According to GGA-PBEsol, ZnTe (zinc telluride) in F-43m (+3% [001]/[110] shear strain) (remark: doubtful) has a relative permittivity εr (electronic contribution, averaged over directions) of 9.121 and a mean long-wavelength refractive index of 3.020. Measurements on unstrained ZnTe (cubic, point group -43m, F-43m) find a refractive index of 2.93 (single crystal, at 690 nm). Measurements on unstrained ZnTe (sphalerite, F-43m) find an electronic permittivity of 7.28. At the GGA-PBEsol level, CsNaTeBr4Cl2 in C2 shows a relative permittivity εr (electronic contribution, averaged over directions) of 3.177 and a mean long-wavelength refractive index of 1.782. According to GGA-PBEsol, MgHgZn2S4 in P-4m2 (remark: doubtful) has a relative permittivity εr (electronic contribution, averaged over directions) of 6.313 and a mean long-wavelength refractive index of 2.513. At the GGA-PBEsol level, K2CdSnS4 in I-4 shows a relative permittivity εr (electronic contribution, averaged over directions) of 4.696, a mean long-wavelength refractive index of 2.167 and a birefringence (ne − no) of -0.091. At the GGA-PBEsol level, Cs2KRbAu4Se4 in Imm2 (uniaxial strain ∥ [100]: -1%) shows a relative permittivity εr (electronic contribution, averaged over directions) of 4.927 and a mean long-wavelength refractive index of 2.220. At the r²SCAN level, K2PdO2 in Immm shows a relative permittivity εr (electronic contribution, averaged over directions) of 4.029 and a mean long-wavelength refractive index of 2.007. At the r2SCAN+D3(BJ)-ATM level, SiO2 (silica) in C222_1 (+2.4% [100]/[010] shear strain) shows a relative permittivity εr (electronic contribution, averaged over directions) of 2.154 and a mean long-wavelength refractive index of 1.468. Experiment gives unstrained SiO2 (amorphous) an electronic permittivity of 2.25 and a refractive index of 1.46 (glass). According to GGA-PBEsol, Ti2Pt2GeSi in R3m (remark: doubtful) has a relative permittivity εr (electronic contribution, averaged over directions) of 18.56 and a mean long-wavelength refractive index of 4.308. According to GGA-PBEsol, BeZnHgTe3 in Cc (remark: doubtful) has a relative permittivity εr (electronic contribution, averaged over directions) of 10.22 and a mean long-wavelength refractive index of 3.197. At the GGA-PBEsol level, CsRbK2S2 in P4mm shows a relative permittivity εr (electronic contribution, averaged over directions) of 3.635, a mean long-wavelength refractive index of 1.907 and a birefringence (ne − no) of 0.052. According to GGA-PBEsol, BaCu2O2 in I41/amd (+2.25% shear strain between [001] and [100]) (remark: doubtful) has a relative permittivity εr (electronic contribution, averaged over directions) of 6.268 and a mean long-wavelength refractive index of 2.504. According to LDA+U, BaSrZn2O2S2 in P3m1 has a relative permittivity εr (electronic contribution, averaged over directions) of 4.906, a mean long-wavelength refractive index of 2.215 and a birefringence (ne − no) of -0.210. At the GGA-PBEsol level, Ba4AsTe2I in I4/mmm (same cell size and shape as Ba4SbTe2I) (remark: doubtful) shows a relative permittivity εr (electronic contribution, averaged over directions) of 6.814 and a mean long-wavelength refractive index of 2.610. At the LDA level, Al3BN4 in P-43m (biaxially strained by +1% in the (110) plane) shows a relative permittivity εr (electronic contribution, averaged over directions) of 4.822 and a mean long-wavelength refractive index of 2.196. At the GGA-PBEsol level, LiAg2NbS4 in P-42m shows a relative permittivity εr (electronic contribution, averaged over directions) of 4.479 and a mean long-wavelength refractive index of 2.116. At the GGA-PBEsol level, NbSbP2O10 in P4mm (+1.6% biaxial strain in the (001) plane, other dimensions held) (remark: doubtful) shows a relative permittivity εr (electronic contribution, averaged over directions) of 4.180 and a mean long-wavelength refractive index of 2.045. At the r²SCAN level, LuInV2O8 in I-4m2 shows a relative permittivity εr (electronic contribution, averaged over directions) of 4.335, a mean long-wavelength refractive index of 2.082 and a birefringence (ne − no) of 0.158. At the r2SCAN+D4 level, AgAlO2 in Pna21 shows a relative permittivity εr (electronic contribution, averaged over directions) of 3.867 and a mean long-wavelength refractive index of 1.966. At the GGA-PBEsol level, Li2Zn2AsP in Cm (uniaxial strain ∥ [100]: +2.4%) (remark: doubtful) shows a relative permittivity εr (electronic contribution, averaged over directions) of 12.75 and a mean long-wavelength refractive index of 3.571. At the GAM level, AuC4N3 in Ima2 shows a relative permittivity εr (electronic contribution, averaged over directions) of 3.709 and a mean long-wavelength refractive index of 1.926. According to GGA-PBEsol, CaSiF6 (calcium hexafluorosilicate) in Fm-3m has a relative permittivity εr (electronic contribution, averaged over directions) of 1.858, a mean long-wavelength refractive index of 1.363 and a birefringence (ne − no) of 0.000. At the GGA-PBEsol level, In2Te5 in I4/m (remark: doubtful) shows a relative permittivity εr (electronic contribution, averaged over directions) of 16.13 and a mean long-wavelength refractive index of 4.017. According to r²SCAN, MgV2S6 in C2/m (remark: doubtful) has a relative permittivity εr (electronic contribution, averaged over directions) of 9.060 and a mean long-wavelength refractive index of 3.010. At the r2SCAN+D4 level, Rb2K3AuO2Te in Pmm2 (same cell size and shape as Rb2K3AgO2Te) shows a relative permittivity εr (electronic contribution, averaged over directions) of 3.169 and a mean long-wavelength refractive index of 1.780. According to LDA, As4SiS8 in F-43m (at 2 GPa) has a relative permittivity εr (electronic contribution, averaged over directions) of 11.46, a mean long-wavelength refractive index of 3.386 and a birefringence (ne − no) of 0.000. At the SG4 level, RbTe in Pbam (remark: doubtful) shows a relative permittivity εr (electronic contribution, averaged over directions) of 6.812 and a mean long-wavelength refractive index of 2.610. According to r2SCAN+D3(BJ), Ba3CaS4 in P4/mmm (same cell size and shape as Ba3CaSe4) has a relative permittivity εr (electronic contribution, averaged over directions) of 4.252, a mean long-wavelength refractive index of 2.062 and a birefringence (ne − no) of 0.001. According to r²SCAN, Ba3Sc4O9 in R-3 (biaxially strained by +4.5% in the (11-20) plane) has a relative permittivity εr (electronic contribution, averaged over directions) of 4.283 and a mean long-wavelength refractive index of 2.070. According to LDA, CsSrH2F in P4/mmm has a relative permittivity εr (electronic contribution, averaged over directions) of 3.044, a mean long-wavelength refractive index of 1.745 and a birefringence (ne − no) of -0.022. At the r²SCAN level, AgAlSnS4 in I-4 shows a relative permittivity εr (electronic contribution, averaged over directions) of 5.627, a mean long-wavelength refractive index of 2.372 and a birefringence (ne − no) of -0.039. At the r2SCAN+D3(BJ)-ATM level, InSeO3F in P2_1/m shows a relative permittivity εr (electronic contribution, averaged over directions) of 3.096 and a mean long-wavelength refractive index of 1.760. At the r²SCAN level, Cs6AgAu3I2 in I4mm shows a relative permittivity εr (electronic contribution, averaged over directions) of 4.477 and a mean long-wavelength refractive index of 2.116.